Calculated properties

Q: What does HSE06 hybrid DFT give for NaGe₂AsCl₁₄ (No. 163)?
A: The calculated least direct gap is 2.90 eV.

Q: What does HSE06 hybrid DFT give for BeNiF₆ (No. 2)?
A: The calculated least direct gap is 2.45 eV.

Q: What does HSE06 hybrid DFT give for Sm₄N₂Se₃ (No. 12) (remark: 4f levels left out)?
A: The calculated least direct gap is 2.13 eV.

Task: estimate the HSE06 hybrid DFT result for Ca(OH)₂ (No. 62).
Answer: calculated least direct gap 6.41 eV

Q: What does HSE06 hybrid DFT give for Rb₅TeCl₃ (No. 129)?
A: The calculated least direct gap is 3.01 eV.

Q: What does HSE06 hybrid DFT give for β-BeO?
A: The calculated least direct gap is 9.22 eV.
Measurements on BeO (P63mc) find a band gap of 10.6 eV.

Q: What does HSE06 hybrid DFT give for Tl₂CdCl₄ (No. 11)?
A: The calculated least direct gap is 4.49 eV.

Q: What does HSE06 hybrid DFT give for Tl2Cu2SiS4 (C2/c)?
A: The calculated least direct gap is 2.62 eV.

Q: What does HSE06 hybrid DFT give for Zn3WN4 (Pmn21)?
A: The calculated least direct gap is 4.08 eV.

Q: What does HSE06 hybrid DFT give for ThTeF₂ (No. 11)?
A: The calculated least direct gap is 2.43 eV.

Q: What does DFT (PBEsol) give for NdAlTeO₆ (No. 149) (remark: 4f levels left out)?
A: The calculated least direct gap is 3.81 eV.

Task: estimate the HSE06 hybrid DFT result for K2BeH4 (P21/m).
Answer: calculated least direct gap 5.90 eV

Q: What does HSE06 hybrid DFT give for Bi2ZnTiO6 (I4mm)?
A: The calculated least direct gap is 3.78 eV.

Task: estimate the r2SCAN meta-GGA result for brucite Mg(OH)2 (P-3m1).
Answer: calculated least direct gap 5.19 eV

Task: estimate the HSE06 hybrid DFT result for tetragonal CaTiO₃.
Answer: calculated least direct gap 3.86 eV
In experiments on CaTiO3 (orthorhombic perovskite, Pnma), the smallest direct gap is 3.5 eV (Gamma-Gamma, approximate).

Task: estimate the HSE06 hybrid DFT result for Tl₂Cu₂SiO₄ (No. 15).
Answer: calculated least direct gap 2.93 eV

Q: What does HSE06 hybrid DFT give for TlBi(PO₄)₂ (No. 6)?
A: The calculated least direct gap is 2.80 eV.

Task: estimate the r2SCAN meta-GGA result for Rb₂MgO₂ (No. 72).
Answer: calculated least direct gap 3.56 eV

Task: estimate the HSE06 hybrid DFT result for cubic K₃Sb.
Answer: calculated least direct gap 1.47 eV
In the lab, it shows a band gap of 1.4 eV (cubic, p-type).

Task: estimate the HSE06 hybrid DFT result for CsCaHfF₇ (No. 63).
Answer: calculated least direct gap 8.99 eV

Task: estimate the HSE06 hybrid DFT result for NaCaSb (F-43m).
Answer: calculated least direct gap 2.52 eV

Q: What does HSE06 hybrid DFT give for LiDyO₂ (No. 62) (remark: 4f levels left out)?
A: The calculated least direct gap is 6.40 eV.

Task: estimate the HSE06 hybrid DFT result for CsCu(OH)₂ (No. 14).
Answer: calculated least direct gap 4.74 eV

Q: What does HSE06+D3 give for CuBe₂GaTe₄ (No. 121)?
A: The calculated least direct gap is 2.35 eV and the density is 5.80 g/cm³.